Simulation summary

| Crystal | Space group | System | Functional | Remark | Result |
|---|---|---|---|---|---|
| amorphous mixed oxide of indium, gallium and zinc in the atomic proportions 1:1:4 | - | Zn atom (bonded to 4 O; 2.43 Å from the defect) at interstitial H (charge +1; as a hydroxyl; nearest metals Zn at 2.4 Å, In at 2.5 Å, Zn at 2.5 Å, In at 2.6 Å and Zn at 2.7 Å) | r2SCAN | not checked against measurements; a learned potential made the glass; includes a lasting rearrangement of the glass; without the cell's charged background, about 0.2 eV higher per unit of positive charge; with the core hole its sign may differ | Zn 1s binding energy shift in the initial-state approximation, relative to the Zn mean in the pristine film -0.17 eV; initial-state Zn 1s core-level shift (CLS) from the same atom's binding energy in the pristine structure -0.04 eV |
| ZrSiO4 | I41/amd | B on Si's site | HSE06 | a charge may not be stable; the carriers may be the host's own; the host's gap may be too narrow; not checked against measurements | transition level ε(+2/+1) measured from the VBM 0.21 eV; transition level ε(+2/+1) measured down from the CBM 6.25 eV |
| m-HfO$_2$ | - | complex formed by a silicon dopant on a hafnium site and a niobium dopant on a hafnium site ($\mathrm{Si_{Hf}}$–$\mathrm{Nb_{Hf}}$), minimum-energy configuration at every charge state | HSE06 | not checked against measurements | defect relaxation volume for q = 0 -1.6 Å³ |
| ScF$_3$ (100) facet at its site of sixfold coordination | - | ligand transfer F* + TiCl4 → Cl* + TiFCl3, which hands Cl to a top Sc atom (originally bonded to 6 F), 1.62 nm² supercell | RPBE//r²SCAN+rVV10 | r2SCAN+rVV10 missed its lab check on barriers; a higher saddle may lie on the way; a lower path may exist | E(TS) − E(adsorbed state) 0.35 eV; TS energy relative to separated reactants 0.40 eV; activation energy of the reverse reaction, measured from the adsorbed products 0.10 eV |
| non-crystalline In-Zn oxide of metal composition In:Zn = 2:1 | - | Zn atom (neighbours O at 1.94, 1.95, 1.99 and 2.00 Å; nearest metal Zn at 2.78 Å; 6.76 Å from the defect) at an O vacancy holding one H (charge 0; as H on metal; the missing O was bonded to 2 In and 2 Zn; nearest metals Zn at 1.8 Å, Zn at 2.1 Å, In at 2.5 Å, In at 2.8 Å and In at 3.1 Å) | LAK on r²SCAN geometries | a learned potential made the glass; it may ionize in a larger cell; this form is never the stable one in HSE06 | local s spin magnetization inside the PAW sphere 0.005 electrons; on-site p spin magnetisation within the PAW radius 0.005 electrons; d-projected spin population within the atomic PAW sphere 0.003 electrons |
| RhSi | Pnma, orthorhombic | vacancy-mediated migration of potassium, Si-site species + V_Si pair, cell setting with b < a < c | optB86b-vdW on r²SCAN geometries | not checked against measurements; the host rearranges differently round the pair and the lone vacancy | solute–vacancy binding energy (positive = attractive) 1.55 eV |
| TiCpCl3 adsorbed on Si-terminated C54-TiSi2(111) precovered with 13.9 H per nm² | - | supercell area of 1.36 nm² | rev-vdW-DF2 | the surface itself rearranges; may include a further rebuilding of the surface | length of the longest Ti-C bond within the adsorbed species 2.37 Å; C–C bond distance in the adsorbate 1.42 Å; length of the longest Ti-Cl bond within the adsorbed species 2.24 Å |
| α-cristobalite SiO$_2$(101) surface with 4.9 F atoms per nm² | - | C atom (bonded to 3 H and C; C-C 1.52 Å) of intact adsorbed Hf(NEtMe)4, adsorption density 0.61 nm⁻² | r²SCAN on r²SCAN+rVV10 geometries | - | ground-state q$_{Bader}$(C) -0.02 e; QTAIM charge of C in the presence of the core hole, including the hole's charge -1.11 e; Bader electron gain ΔN of the adsorbate in response to core ionization (overestimates the transferred charge) 0.07 |
| CH$_3$ on MeCp-covered Rh(211) (MeCp coverage 1.7 nm⁻²) | - | supercell area of 1.78 nm² | rev-vdW-DF2 | this method missed its lab check on clean surfaces; the layer has a lower arrangement that the search missed; the clean surface's cell may differ in width | coverage-induced change in adsorption energy from the clean surface (positive if weaker) -0.02 eV |
| La$_2$O$_3$ (amorphous) | - | reaction La-O + H2 → La-H + H-O of one molecule with one La-O bond, one representative scissile bond (2.31 Å), attacked La centre bound to 5 O, leaving-group O bound to 4 La at 98°, 103° and 124° to the scissile bond | PBE0-D3(BJ) on r²SCAN+rVV10 geometries | a learned potential made the glass | calculated E$_g$(Γ) before the molecule arrives 5.51 eV; calculated zone-centre energy gap of the cell before the neighbouring molecule reacts 5.63 eV |
| amorphous mixed oxide of indium, gallium and zinc in the atomic proportions 1:4:1 | - | O atom (bonded to 2 Ga and 1 Zn; 2.64 Å from the defect) at an O vacancy holding one H (charge +1; as H on metal; the missing O was bonded to 2 Ga and 1 Zn; nearest metals Ga at 1.7 Å, Ga at 2.2 Å, Zn at 2.7 Å, Ga at 2.9 Å and Ga at 3.5 Å) | HSE06 on r²SCAN geometries | such values missed their lab check; a learned potential made the glass | C_Q(¹⁷O) 5.66 MHz |
| atomic Si on the Pd(111) surface | - | 1.7 Si atoms/nm², most stable site | rev-vdW-DF2 | - | max. host atom displacement 0.07 Å; deformation energy E$_{def}$ of the host lattice 0.06 eV |
| non-crystalline In-Zn oxide of metal composition In:Zn = 1:2 | - | Zn atom (bonded to 4 O at 1.93 to 2.03 Å), quenched sample no. 7, free of defects | r2SCAN | such values missed their lab check; a learned potential made the glass; the sign means little, as η is near 1 | ⁶⁷Zn quadrupole coupling C_Q (eQV_zz/h) 16.6 MHz; EFG asymmetry parameter η 0.94 |
| breakdown of Al(CH$_3$)Cl already adsorbed on Al/Ru-terminated RuAl(110) into AlCl* and CH$_3$* | - | - | harmonic transition-state theory on rev-vdW-DF2 | this method missed its lab check on barriers | base-10 logarithm of the forward reaction rate constant in s⁻¹ at 200 °C 10.1; base-10 logarithm of the forward reaction rate constant in s⁻¹ at 300 °C 10.4; base-10 logarithm of the forward reaction rate constant in s⁻¹ at 400 °C 10.6; log10 of the backward rate constant in site⁻¹ s⁻¹ at 300 °C and unit coverages 10.1 |
| periclase (MgO) | - | complex formed by a sodium dopant on a magnesium site and a nitrogen dopant on an oxygen site ($\mathrm{Na_{Mg}}$–$\mathrm{N_{O}}$), charge -1, spin 1/2, about C4v symmetry, nucleus: Mg with 5 O at 2.09 to 2.14 Å and 1 N at 2.12 Å, 2.12 Å from the atom with the most spin, mean of 4 alike | HSE06 | the isotropic part lacks core polarization | ²⁵Mg isotropic hyperfine coupling constant 3.52 MHz; anisotropic ²⁵Mg hyperfine coupling constant b (A∥ = a + 2b) -0.20 MHz |
| clean Ru(0001) surface | - | band of the W-C stretch of C bonded to O, two Ru and W (mixed with the W-C stretch of C bonded to O and W; one mode per cell) at the reacting site after the step W(CO)5* → W(CO)4* + CO* (earlier: W(CO)6 dissociates at its bond to CO), 1.0 nm² surface cell | r²SCAN+rVV10 | not checked against measurements; the product may have lower forms | IR intensity per cell with the field normal to the surface 1.7 km/mol |